Relaxed structures from a DFT study of As on Si's site next to vanadium (V, which isn't a vacancy) on Si's site in SiC (P63mc)

They can include metastable forms and reference structures, such as a clean host or a free molecule. Learned potentials proposed many of the starting structures, and made any amorphous part.

A periodic cell (AsC80Si78V, net moment 2 μB), relaxed in HSE06:
160
Lattice="-6.1558 10.6622 0 7.6948 -2.6655 -10.0772 -12.3116 -5.3311 0" pbc="T T T"
Si -6.156 -5.33 -10.059
Si -0.004 -5.329 -10.071
Si 1.54 -2.662 -10.075
Si -6.16 -0.007 -10.072
Si -3.079 -0.005 -10.071
Si -7.702 2.665 -10.072
Si -4.64 2.652 -10.068
Si -1.516 2.655 -10.06
Si 0.005 5.333 -10.075
Si -3.075 5.355 -10.06
C -6.157 -5.332 -8.157
C -3.067 -5.328 -8.202
C -7.704 -2.661 -8.203
C -4.609 -2.658 -8.202
C -1.536 -2.664 -8.189
C 1.54 -2.665 -8.188
C 4.614 -2.677 -8.203
C -9.236 -0.001 -8.192
C -6.159 -0.002 -8.184
C -3.075 0.002 -8.186
C -0.004 0.001 -8.191
C 3.066 0.003 -8.203
C -10.772 2.655 -8.203
C -7.697 2.664 -8.184
C -4.617 2.664 -8.186
C -1.537 2.666 -8.183
C 1.538 2.665 -8.19
C -6.151 5.334 -8.186
C -3.077 5.329 -8.184
C 0 5.33 -8.19
Si -4.592 -6.236 -7.563
Si -3.078 -3.554 -7.567
Si 0.001 -3.552 -7.556
Si -6.158 -3.524 -7.562
Si -7.701 -0.89 -7.556
Si -4.615 -0.885 -7.559
Si -1.539 -0.888 -7.557
Si 1.535 -0.886 -7.556
Si 4.587 -0.905 -7.56
Si -9.237 1.773 -7.556
Si -6.159 1.774 -7.555
Si -3.076 1.776 -7.554
Si 0.004 1.775 -7.554
Si 3.079 1.775 -7.56
Si -7.69 4.443 -7.559
Si -4.617 4.441 -7.555
Si -1.535 4.444 -7.554
Si 1.54 4.442 -7.557
Si -3.078 7.107 -7.552
Si 0 7.11 -7.56
C -7.833 -6.299 -5.717
C -9.235 -3.555 -5.665
C -3.076 -3.553 -5.667
C -6.156 -3.407 -5.717
C -10.774 -0.89 -5.663
C -7.708 -0.873 -5.662
C -4.602 -0.859 -5.662
C -1.547 -0.887 -5.662
C 1.506 -0.887 -5.663
C -12.313 1.777 -5.665
C -9.226 1.757 -5.662
C -6.153 1.776 -5.662
C -3.072 1.786 -5.662
C -0.002 1.777 -5.661
C -10.645 4.369 -5.717
C -7.662 4.443 -5.663
C -4.611 4.434 -5.663
C -1.535 4.443 -5.662
C -6.156 7.108 -5.663
C -3.093 7.079 -5.661
V -6.164 -5.336 -5.15
Si -4.62 -2.641 -5.078
Si -9.213 5.317 -5.078
Si -1.539 -2.665 -5.046
Si -7.695 -2.649 -5.049
Si -12.31 0.003 -5.041
Si -9.235 -0.001 -5.04
Si -6.16 0 -5.047
Si -3.073 0.014 -5.041
Si -0.013 0 -5.039
Si 3.057 -0.013 -5.049
Si -10.757 2.658 -5.049
Si -7.694 2.662 -5.047
Si -4.616 2.663 -5.04
Si -1.535 2.67 -5.039
Si 1.54 2.664 -5.041
Si -6.14 5.331 -5.044
Si -3.079 5.319 -5.038
Si -4.618 7.997 -5.044
Si -1.56 7.985 -5.048
C -9.239 -5.333 -3.152
C -4.615 -2.631 -3.164
C -6.155 0.002 -3.154
C -13.854 2.662 -3.151
C -10.772 2.663 -3.15
C -7.692 2.665 -3.155
C -9.202 5.315 -3.164
C -6.151 5.33 -3.154
C -7.694 7.996 -3.153
C -4.616 7.997 -3.153
C -10.774 -2.666 -3.15
C -7.697 -2.664 -3.15
C -12.311 0 -3.15
C -9.235 -0.001 -3.15
C -3.077 0.006 -3.15
C -0.004 0.001 -3.149
C -4.616 2.665 -3.15
C -1.538 2.667 -3.15
C -12.343 5.313 -3.08
C -3.077 5.327 -3.149
Si -10.774 -4.443 -2.52
Si -7.712 -4.439 -2.509
Si -12.312 -1.777 -2.517
Si -9.236 -1.776 -2.52
Si -6.177 -1.763 -2.516
Si -3.059 -1.761 -2.516
Si -13.851 0.887 -2.52
Si -10.772 0.886 -2.52
Si -7.697 0.887 -2.521
Si -4.618 0.891 -2.519
Si -1.537 0.895 -2.514
Si -12.317 3.536 -2.509
Si -9.232 3.528 -2.517
Si -15.389 3.554 -2.52
Si -6.154 3.553 -2.522
Si -3.076 3.552 -2.515
As -10.783 6.213 -2.517
Si -7.67 6.227 -2.515
Si -4.612 6.221 -2.521
Si -6.151 8.887 -2.522
C -10.775 -4.443 -0.626
C -12.313 -1.778 -0.621
C -9.232 -1.775 -0.627
C -6.156 -1.778 -0.623
C -13.852 0.886 -0.626
C -10.77 0.889 -0.627
C -7.694 0.889 -0.626
C -4.618 0.888 -0.627
C -1.539 0.891 -0.621
C -12.312 3.541 -0.611
C -15.389 3.554 -0.623
C -9.235 3.554 -0.625
C -6.159 3.555 -0.63
C -3.077 3.552 -0.621
C -13.861 6.225 -0.611
C -10.763 6.224 -0.577
C -7.692 6.22 -0.625
C -4.618 6.22 -0.63
C -9.231 8.884 -0.628
C -6.156 8.883 -0.63
Si -10.77 -2.664 -0.005
Si -12.309 0.001 -0.005
Si -9.233 0 -0.001
Si -3.077 0.001 -0.002
Si -0.001 -0.003 -0.005
Si -7.692 2.664 0
Si -4.62 2.667 -0.004
Si -6.15 5.33 0
Si -3.081 5.331 -0.005
Si -4.617 7.996 -0.002

A periodic cell (AsC80Si78V, charge +1, net moment 1 μB), relaxed in HSE06:
160
Lattice="-6.1558 10.6622 0 7.6948 -2.6655 -10.0772 -12.3116 -5.3311 0" pbc="T T T"
Si -6.156 -5.33 -10.074
Si -0.003 -5.328 -10.073
Si 1.539 -2.66 -10.075
Si -3.078 -0.003 -10.074
Si 0.004 -0.002 -10.076
Si -7.7 2.664 -10.076
Si -4.638 2.654 -10.066
Si -1.513 2.654 -10.059
Si 0.005 5.333 -10.074
Si -3.075 5.359 -10.06
C -6.158 -5.332 -8.168
C -3.073 -5.33 -8.193
C -7.701 -2.662 -8.193
C -4.614 -2.662 -8.192
C -1.538 -2.665 -8.188
C 1.539 -2.666 -8.188
C 4.615 -2.675 -8.199
C -9.235 -0.001 -8.191
C -6.157 0 -8.188
C -3.078 0.002 -8.188
C -0.003 0.001 -8.19
C 3.068 0.003 -8.2
C -10.773 2.658 -8.195
C -7.695 2.665 -8.188
C -4.616 2.666 -8.187
C -1.538 2.666 -8.184
C 1.538 2.666 -8.189
C -6.154 5.332 -8.188
C -3.078 5.33 -8.185
C 0 5.33 -8.189
Si -4.602 -6.233 -7.575
Si -3.076 -3.553 -7.567
Si 0 -3.553 -7.558
Si -6.16 -3.535 -7.574
Si -7.699 -0.886 -7.558
Si -4.617 -0.884 -7.561
Si -1.539 -0.888 -7.558
Si 1.535 -0.888 -7.559
Si 4.592 -0.902 -7.578
Si -9.234 1.772 -7.558
Si -6.158 1.776 -7.556
Si -3.077 1.776 -7.555
Si 0.003 1.775 -7.554
Si 3.075 1.776 -7.56
Si -7.691 4.441 -7.562
Si -4.618 4.443 -7.555
Si -1.536 4.443 -7.554
Si 1.539 4.442 -7.557
Si -3.08 7.108 -7.555
Si -0.001 7.106 -7.56
C -7.77 -6.266 -5.708
C -9.24 -3.554 -5.664
C -3.077 -3.554 -5.666
C -6.17 -3.457 -5.685
C -10.774 -0.89 -5.663
C -7.703 -0.876 -5.663
C -4.611 -0.872 -5.663
C -1.543 -0.888 -5.663
C 1.525 -0.888 -5.664
C -12.314 1.771 -5.664
C -9.227 1.764 -5.663
C -6.154 1.778 -5.663
C -3.077 1.781 -5.663
C -0.003 1.777 -5.662
C -10.699 4.382 -5.689
C -7.678 4.44 -5.664
C -4.615 4.438 -5.664
C -1.539 4.441 -5.662
C -6.156 7.108 -5.663
C -3.085 7.094 -5.663
V -6.145 -5.321 -5.145
Si -4.607 -2.643 -5.067
Si -9.213 5.328 -5.068
Si -1.533 -2.662 -5.044
Si -7.718 -2.642 -5.037
Si -9.238 -0.002 -5.038
Si -6.16 0.004 -5.043
Si -3.073 0.01 -5.04
Si -0.006 0.001 -5.039
Si 3.061 -0.002 -5.043
Si -10.764 2.635 -5.038
Si -7.693 2.661 -5.043
Si -4.616 2.665 -5.039
Si -1.539 2.667 -5.039
Si 1.533 2.666 -5.039
Si -6.145 5.332 -5.042
Si -3.078 5.324 -5.039
Si -0.001 5.326 -5.039
Si -4.617 7.997 -5.041
Si -1.549 7.981 -5.042
C -9.236 -5.333 -3.153
C -4.613 -2.627 -3.162
C -6.155 0.004 -3.153
C -3.077 0.006 -3.151
C -13.854 2.664 -3.153
C -7.691 2.665 -3.153
C -4.616 2.666 -3.15
C -9.199 5.315 -3.163
C -6.15 5.33 -3.153
C -3.077 5.329 -3.15
C -7.693 7.997 -3.152
C -4.616 7.997 -3.152
C -10.774 -2.665 -3.149
C -7.699 -2.66 -3.147
C -12.312 -0.001 -3.149
C -9.235 0 -3.148
C -0.002 0.001 -3.15
C -10.771 2.661 -3.148
C -1.539 2.667 -3.15
C -12.328 5.325 -3.133
Si -10.777 -4.441 -2.519
Si -7.721 -4.432 -2.516
Si -12.314 -1.777 -2.517
Si -9.241 -1.773 -2.515
Si -6.177 -1.757 -2.512
Si -3.053 -1.755 -2.513
Si -13.852 0.884 -2.519
Si -10.774 0.881 -2.515
Si -7.697 0.888 -2.518
Si -4.616 0.893 -2.518
Si -1.536 0.895 -2.517
Si -12.317 3.528 -2.518
Si -9.228 3.526 -2.513
Si -15.391 3.553 -2.519
Si -6.152 3.554 -2.519
Si -3.076 3.554 -2.518
As -10.765 6.224 -2.513
Si -7.663 6.229 -2.512
Si -4.611 6.221 -2.52
Si -6.15 8.888 -2.52
C -10.773 -4.442 -0.625
C -12.312 -1.777 -0.621
C -9.234 -1.775 -0.623
C -6.156 -1.777 -0.624
C -13.851 0.888 -0.625
C -10.772 0.889 -0.623
C -7.695 0.889 -0.625
C -4.617 0.889 -0.626
C -1.538 0.89 -0.622
C -15.39 3.554 -0.625
C -12.311 3.552 -0.624
C -9.234 3.554 -0.624
C -6.158 3.556 -0.628
C -3.078 3.554 -0.622
C -13.853 6.223 -0.623
C -10.765 6.224 -0.581
C -7.692 6.221 -0.624
C -4.617 6.22 -0.627
C -9.231 8.885 -0.627
C -6.155 8.884 -0.627
Si -10.772 -2.665 -0.004
Si -12.311 0.001 -0.004
Si -9.233 0.001 0.001
Si -3.077 0.003 -0.004
Si 0 -0.002 -0.004
Si -13.855 2.662 0.001
Si -4.62 2.668 -0.006
Si -6.15 5.329 0.001
Si -3.08 5.332 -0.004
Si -4.617 7.996 -0.001

A periodic cell (AsC80Si78V, charge +2), relaxed in HSE06:
160
Lattice="-6.1558 10.6622 0 7.6948 -2.6655 -10.0772 -12.3116 -5.3311 0" pbc="T T T"
Si -0.003 -5.327 -10.074
Si 1.539 -2.659 -10.076
Si -3.076 -0.005 -10.074
Si 0.005 -0.003 -10.075
Si -4.639 2.653 -10.065
Si -1.513 2.651 -10.062
Si 1.545 2.663 -10.075
Si 0.005 5.333 -10.072
Si -3.077 5.36 -10.062
C -6.157 -5.332 -8.186
C -3.076 -5.33 -8.188
C -7.698 -2.664 -8.189
C -4.615 -2.664 -8.188
C -1.537 -2.665 -8.189
C 1.539 -2.666 -8.188
C 4.617 -2.669 -8.189
C -9.234 0 -8.189
C -6.156 0.001 -8.189
C -3.078 0.001 -8.189
C -0.001 0.001 -8.189
C 3.074 0.002 -8.189
C -10.773 2.662 -8.188
C -7.694 2.666 -8.189
C -4.616 2.666 -8.189
C -1.54 2.666 -8.187
C 1.538 2.666 -8.189
C -6.155 5.331 -8.189
C -3.078 5.33 -8.187
C 0 5.33 -8.188
Si -4.609 -6.226 -7.593
Si -3.072 -3.551 -7.568
Si 0.001 -3.553 -7.559
Si -6.158 -3.544 -7.593
Si -7.696 -0.885 -7.561
Si -4.616 -0.883 -7.564
Si -1.538 -0.888 -7.559
Si 1.535 -0.889 -7.56
Si 4.605 -0.894 -7.594
Si -9.231 1.774 -7.561
Si -6.157 1.776 -7.558
Si -3.077 1.776 -7.556
Si 0.002 1.776 -7.555
Si 3.073 1.779 -7.561
Si -7.69 4.44 -7.563
Si -4.618 4.443 -7.557
Si -1.537 4.443 -7.555
Si 1.54 4.442 -7.558
Si -3.081 7.109 -7.557
Si 0 7.103 -7.561
C -7.731 -6.241 -5.679
C -9.24 -3.551 -5.664
C -6.157 -3.518 -5.675
C -3.07 -3.55 -5.666
C -10.773 -0.888 -5.663
C -7.695 -0.885 -5.664
C -4.616 -0.881 -5.665
C -1.539 -0.887 -5.664
C 1.535 -0.889 -5.664
C -12.312 1.77 -5.664
C -9.231 1.776 -5.664
C -6.155 1.777 -5.665
C -3.079 1.778 -5.664
C -0.003 1.778 -5.663
C -10.741 4.424 -5.675
C -7.687 4.44 -5.665
C -4.616 4.441 -5.665
C -1.54 4.441 -5.663
C -6.153 7.108 -5.664
C -3.08 7.105 -5.664
V -6.166 -5.337 -5.117
Si -4.59 -2.645 -5.061
Si -9.203 5.344 -5.061
Si -1.525 -2.658 -5.041
Si -7.726 -2.649 -5.032
Si -9.238 -0.003 -5.037
Si -6.158 0.005 -5.041
Si -3.071 0.007 -5.041
Si -0.004 0.004 -5.038
Si 3.046 0.018 -5.031
Si -10.773 2.631 -5.032
Si -7.691 2.662 -5.041
Si -4.616 2.665 -5.039
Si -1.541 2.665 -5.039
Si 1.528 2.67 -5.038
Si -6.146 5.334 -5.04
Si -3.078 5.324 -5.038
Si -0.002 5.32 -5.038
Si -4.617 7.996 -5.037
Si -1.539 7.96 -5.031
C -9.24 -5.333 -3.151
C -4.614 -2.627 -3.163
C -6.154 0.004 -3.153
C -3.078 0.005 -3.152
C -0.002 0 -3.15
C -13.855 2.661 -3.151
C -7.691 2.665 -3.153
C -4.617 2.666 -3.151
C -1.54 2.666 -3.15
C -12.334 5.318 -3.158
C -9.199 5.315 -3.163
C -6.151 5.329 -3.152
C -3.079 5.329 -3.151
C -4.616 7.996 -3.15
C -10.774 -2.665 -3.149
C -7.697 -2.661 -3.149
C -12.312 -0.001 -3.15
C -9.233 0.001 -3.15
C -10.77 2.661 -3.149
C -7.692 7.998 -3.15
Si -10.784 -4.439 -2.516
Si -7.738 -4.424 -2.512
Si -12.315 -1.778 -2.519
Si -9.245 -1.771 -2.514
Si -6.177 -1.753 -2.51
Si -3.049 -1.752 -2.509
Si -13.854 0.877 -2.516
Si -10.773 0.876 -2.514
Si -7.695 0.888 -2.517
Si -4.616 0.894 -2.518
Si -1.537 0.893 -2.52
Si -12.317 3.507 -2.512
Si -9.224 3.524 -2.51
Si -15.396 3.55 -2.515
Si -6.151 3.553 -2.517
Si -3.079 3.553 -2.52
As -10.755 6.229 -2.519
Si -7.659 6.232 -2.508
Si -4.612 6.219 -2.518
Si -6.15 8.889 -2.517
C -10.773 -4.442 -0.624
C -12.311 -1.777 -0.623
C -9.234 -1.776 -0.623
C -6.157 -1.776 -0.625
C -13.851 0.888 -0.624
C -10.772 0.888 -0.623
C -7.695 0.889 -0.625
C -4.617 0.889 -0.624
C -1.539 0.888 -0.624
C -15.39 3.554 -0.625
C -12.311 3.553 -0.628
C -9.234 3.553 -0.625
C -6.156 3.555 -0.624
C -3.079 3.554 -0.624
C -13.851 6.22 -0.627
C -10.771 6.22 -0.59
C -7.693 6.221 -0.623
C -4.617 6.22 -0.624
C -9.231 8.886 -0.623
C -6.155 8.885 -0.624
Si -10.773 -2.665 -0.005
Si -12.312 0 -0.005
Si -9.232 0.001 0.001
Si -3.078 0.005 -0.004
Si 0 -0.002 -0.005
Si -13.857 2.661 0
Si -4.618 2.667 -0.006
Si -1.54 2.666 -0.015
Si -15.396 5.327 0
Si -3.08 5.331 -0.006
Si -4.617 7.995 0

A periodic cell (AsC80Si78V, charge +2), relaxed in HSE06:
160
Lattice="-6.1558 10.6622 0 7.6948 -2.6655 -10.0772 -12.3116 -5.3311 0" pbc="T T T"
Si -0.003 -5.327 -10.075
Si -3.075 -0.004 -10.075
Si -4.639 2.653 -10.066
Si -1.512 2.651 -10.063
Si 0.005 5.333 -10.074
Si -3.077 5.36 -10.063
C -6.157 -5.332 -8.187
C -3.075 -5.33 -8.189
C -7.698 -2.664 -8.19
C -4.614 -2.664 -8.189
C -1.537 -2.665 -8.19
C 1.539 -2.666 -8.19
C 4.617 -2.669 -8.19
C -9.233 0 -8.19
C -6.155 0.001 -8.191
C -3.077 0.001 -8.19
C 0 0.001 -8.19
C 3.075 0.002 -8.191
C -10.773 2.662 -8.19
C -7.694 2.666 -8.191
C -4.616 2.666 -8.19
C -1.539 2.666 -8.188
C 1.538 2.666 -8.19
C -6.155 5.331 -8.19
C -3.077 5.33 -8.188
C 0.001 5.33 -8.189
Si -4.609 -6.226 -7.594
Si -3.072 -3.551 -7.569
Si 0.001 -3.553 -7.56
Si -6.158 -3.544 -7.595
Si -7.696 -0.885 -7.562
Si -4.616 -0.883 -7.565
Si -1.537 -0.887 -7.56
Si 1.535 -0.889 -7.561
Si 4.605 -0.894 -7.595
Si -9.231 1.774 -7.562
Si -6.157 1.776 -7.559
Si -3.077 1.776 -7.558
Si 0.002 1.776 -7.557
Si 3.074 1.779 -7.563
Si -7.69 4.44 -7.565
Si -4.618 4.443 -7.558
Si -1.536 4.443 -7.556
Si 1.54 4.442 -7.559
Si -3.081 7.109 -7.559
Si 0.001 7.103 -7.562
C -7.731 -6.241 -5.68
C -9.24 -3.55 -5.666
C -6.156 -3.518 -5.677
C -3.07 -3.55 -5.667
C -10.772 -0.888 -5.664
C -7.695 -0.885 -5.666
C -4.615 -0.881 -5.666
C -1.538 -0.887 -5.665
C 1.535 -0.889 -5.665
C -12.311 1.77 -5.666
C -9.231 1.776 -5.665
C -6.155 1.777 -5.666
C -3.079 1.778 -5.666
C -0.002 1.778 -5.664
C -10.741 4.424 -5.677
C -7.687 4.44 -5.666
C -4.616 4.441 -5.666
C -1.54 4.441 -5.665
C -6.153 7.108 -5.665
C -3.08 7.105 -5.665
V -6.166 -5.337 -5.118
Si -4.59 -2.645 -5.063
Si -9.202 5.344 -5.063
Si -1.525 -2.657 -5.043
Si -7.725 -2.649 -5.033
Si -9.238 -0.002 -5.039
Si -6.157 0.005 -5.042
Si -3.071 0.007 -5.042
Si -0.004 0.004 -5.04
Si 3.046 0.018 -5.033
Si -10.773 2.631 -5.033
Si -7.691 2.662 -5.042
Si -4.616 2.665 -5.04
Si -1.54 2.665 -5.04
Si 1.529 2.67 -5.039
Si -6.146 5.334 -5.042
Si -3.078 5.324 -5.039
Si -0.001 5.32 -5.039
Si -4.617 7.996 -5.039
Si -1.539 7.96 -5.032
C -9.24 -5.333 -3.152
C -10.774 -2.665 -3.151
C -7.697 -2.661 -3.15
C -4.614 -2.627 -3.165
C -12.312 -0.001 -3.151
C -9.233 0.001 -3.151
C -6.154 0.004 -3.154
C -3.078 0.005 -3.153
C -0.001 0 -3.151
C -13.855 2.661 -3.152
C -10.77 2.661 -3.15
C -7.69 2.665 -3.154
C -4.617 2.666 -3.152
C -1.54 2.666 -3.152
C -12.334 5.318 -3.16
C -9.199 5.315 -3.165
C -6.151 5.329 -3.153
C -3.078 5.329 -3.152
C -7.692 7.998 -3.151
C -4.616 7.996 -3.152
Si -10.783 -4.439 -2.517
Si -7.738 -4.424 -2.514
Si -12.314 -1.778 -2.521
Si -9.244 -1.771 -2.515
Si -6.177 -1.753 -2.511
Si -3.049 -1.752 -2.511
Si -13.853 0.877 -2.517
Si -10.773 0.876 -2.515
Si -7.695 0.888 -2.518
Si -4.616 0.894 -2.519
Si -1.537 0.894 -2.521
Si -12.317 3.507 -2.514
Si -9.224 3.524 -2.511
Si -15.396 3.55 -2.517
Si -6.15 3.553 -2.518
Si -3.078 3.553 -2.522
As -10.755 6.23 -2.52
Si -7.658 6.232 -2.51
Si -4.611 6.219 -2.519
Si -6.149 8.889 -2.518
C -10.773 -4.442 -0.625
C -12.311 -1.777 -0.625
C -9.233 -1.776 -0.624
C -6.156 -1.776 -0.626
C -13.85 0.888 -0.625
C -10.772 0.888 -0.624
C -7.694 0.889 -0.626
C -4.616 0.889 -0.626
C -1.538 0.888 -0.626
C -15.389 3.554 -0.626
C -12.311 3.553 -0.629
C -9.233 3.553 -0.626
C -6.156 3.555 -0.626
C -3.078 3.554 -0.626
C -13.851 6.221 -0.629
C -10.771 6.22 -0.592
C -7.692 6.221 -0.625
C -4.616 6.22 -0.626
C -9.231 8.886 -0.625
C -6.155 8.885 -0.625
Si -10.772 -2.665 -0.007
Si -12.311 0 -0.007
Si -9.232 0.001 -0.001
Si -6.156 0.007 0
Si -3.077 0.005 -0.005
Si 0 -0.001 -0.006
Si -13.857 2.661 -0.001
Si -7.689 2.663 0.001
Si -4.617 2.667 -0.007
Si -1.539 2.666 -0.016
Si -15.396 5.328 -0.001
Si -6.149 5.329 0
Si -3.079 5.331 -0.007
Si -4.617 7.995 -0.001

A periodic cell (AsC80Si78V, charge +1, net moment 1 μB), relaxed in HSE06:
160
Lattice="-6.1558 10.6622 0 7.6948 -2.6655 -10.0772 -12.3116 -5.3311 0" pbc="T T T"
Si -6.156 -5.33 -10.075
Si -0.003 -5.328 -10.074
Si -3.078 -0.004 -10.075
Si -4.638 2.654 -10.067
Si -1.513 2.653 -10.061
Si 0.005 5.332 -10.075
Si -3.075 5.358 -10.061
C -6.157 -5.332 -8.169
C -3.073 -5.33 -8.195
C -7.7 -2.663 -8.194
C -4.614 -2.662 -8.192
C -1.538 -2.665 -8.189
C 1.539 -2.666 -8.189
C 4.615 -2.676 -8.2
C -9.235 -0.002 -8.192
C -6.157 0 -8.189
C -3.077 0.001 -8.19
C -0.003 0 -8.191
C 3.069 0.002 -8.2
C -10.772 2.657 -8.196
C -7.695 2.664 -8.189
C -4.616 2.665 -8.188
C -1.538 2.665 -8.185
C 1.538 2.665 -8.19
C -6.154 5.331 -8.189
C -3.077 5.329 -8.186
C 0 5.329 -8.19
Si -4.601 -6.234 -7.577
Si -3.076 -3.554 -7.568
Si 0.001 -3.553 -7.559
Si -6.159 -3.536 -7.575
Si -7.699 -0.887 -7.559
Si -4.616 -0.884 -7.562
Si -1.539 -0.888 -7.559
Si 1.535 -0.888 -7.56
Si 4.593 -0.903 -7.579
Si -9.234 1.772 -7.559
Si -6.158 1.775 -7.558
Si -3.077 1.776 -7.556
Si 0.003 1.775 -7.555
Si 3.075 1.776 -7.561
Si -7.691 4.441 -7.563
Si -4.618 4.442 -7.556
Si -1.536 4.443 -7.555
Si 1.54 4.441 -7.558
Si -3.08 7.107 -7.556
Si -0.001 7.105 -7.561
C -7.769 -6.269 -5.708
C -9.239 -3.555 -5.665
C -3.077 -3.554 -5.667
C -6.168 -3.457 -5.685
C -10.774 -0.891 -5.664
C -7.703 -0.876 -5.664
C -4.61 -0.871 -5.664
C -1.542 -0.888 -5.664
C 1.525 -0.889 -5.665
C -12.313 1.77 -5.665
C -9.227 1.763 -5.664
C -6.154 1.777 -5.664
C -3.076 1.781 -5.664
C -0.003 1.776 -5.663
C -10.7 4.382 -5.692
C -7.679 4.44 -5.665
C -4.615 4.438 -5.665
C -1.539 4.44 -5.663
C -6.156 7.107 -5.664
C -3.085 7.093 -5.664
V -6.147 -5.32 -5.146
Si -4.606 -2.643 -5.068
Si -9.214 5.327 -5.07
Si -1.533 -2.663 -5.045
Si -7.718 -2.642 -5.038
Si -9.238 -0.002 -5.039
Si -6.16 0.004 -5.044
Si -3.072 0.009 -5.041
Si -0.006 0.001 -5.04
Si 3.062 -0.003 -5.044
Si -10.764 2.635 -5.039
Si -7.694 2.66 -5.045
Si -4.616 2.664 -5.04
Si -1.538 2.666 -5.04
Si 1.533 2.665 -5.04
Si -6.145 5.332 -5.043
Si -3.078 5.323 -5.04
Si -0.001 5.325 -5.04
Si -4.617 7.996 -5.042
Si -1.549 7.979 -5.043
C -9.236 -5.334 -3.154
C -4.613 -2.627 -3.163
C -12.312 -0.001 -3.15
C -6.155 0.003 -3.154
C -3.076 0.006 -3.152
C -0.002 0 -3.151
C -13.854 2.664 -3.154
C -7.691 2.665 -3.155
C -4.616 2.666 -3.151
C -1.539 2.666 -3.151
C -9.199 5.315 -3.164
C -6.15 5.329 -3.154
C -3.077 5.329 -3.151
C -7.693 7.997 -3.153
C -4.616 7.996 -3.153
C -10.774 -2.666 -3.15
C -7.699 -2.66 -3.148
C -9.235 0 -3.15
C -10.771 2.661 -3.149
C -12.33 5.326 -3.134
Si -10.776 -4.442 -2.52
Si -7.721 -4.432 -2.516
Si -12.313 -1.778 -2.519
Si -9.241 -1.773 -2.516
Si -6.177 -1.757 -2.513
Si -3.053 -1.756 -2.514
Si -13.851 0.884 -2.52
Si -10.774 0.881 -2.516
Si -7.697 0.888 -2.519
Si -4.616 0.893 -2.519
Si -1.535 0.894 -2.518
Si -12.317 3.529 -2.52
Si -9.228 3.526 -2.514
Si -15.391 3.552 -2.52
Si -6.152 3.553 -2.521
Si -3.076 3.553 -2.519
As -10.765 6.224 -2.514
Si -7.663 6.229 -2.513
Si -4.611 6.22 -2.521
Si -6.15 8.888 -2.521
C -10.773 -4.443 -0.626
C -12.312 -1.777 -0.622
C -9.234 -1.775 -0.624
C -6.156 -1.777 -0.624
C -13.851 0.888 -0.626
C -10.772 0.888 -0.624
C -7.695 0.889 -0.626
C -4.617 0.888 -0.627
C -1.538 0.89 -0.623
C -15.389 3.554 -0.626
C -12.311 3.552 -0.626
C -9.234 3.554 -0.626
C -6.158 3.555 -0.629
C -3.077 3.553 -0.623
C -13.854 6.223 -0.623
C -10.765 6.224 -0.582
C -7.692 6.22 -0.625
C -4.617 6.22 -0.628
C -9.23 8.884 -0.627
C -6.155 8.883 -0.628
Si -10.772 -2.665 -0.005
Si -12.311 0 -0.004
Si -9.233 0.001 0
Si -6.156 0.005 0.001
Si -3.077 0.002 -0.005
Si 0 -0.003 -0.006
Si -13.855 2.662 -0.001
Si -7.691 2.663 0
Si -4.62 2.667 -0.007
Si -15.395 5.329 0
Si -6.15 5.329 0
Si -3.079 5.331 -0.005
Si -4.617 7.995 -0.002
